First-principles data

Y3ScBi4O12 in Pm | r2SCAN+D3(BJ) | calculated direct band gap 2.731 eV